{"formula": "PbZnAg2Te4", "sg": "I-42m", "case": "at 4 GPa", "xc": "LDA", "DOS within ~0.2 eV of EF [states/eV per atom]": 0.253}
{"formula": "BaSi2", "sg": "P6/mmm", "case": "-3% biaxial strain in the (11-20) plane", "xc": "M06-SX", "DOS within ~0.2 eV of EF [states/eV per atom]": 0.401, "mean Fermi speed [10⁵ m/s]": 8.417, "mean in-plane normal stress in the tension-positive convention [GPa]": -3.663}
{"formula": "ZnNiPtMg", "sg": "I-4m2", "xc": "LDA", "DOS within ~0.2 eV of EF [states/eV per atom]": 0.276, "mean Fermi speed [10⁵ m/s]": 8.370}
{"formula": "AlSb", "sg": "P63/mmc", "case": "+2% biaxial strain in the (0001) plane", "xc": "r2SCAN", "DOS within ~0.2 eV of EF [states/eV per atom]": 0.320, "mean Fermi speed [10⁵ m/s]": 8.422, "mean in-plane normal stress in the tension-positive convention [GPa]": 1.449}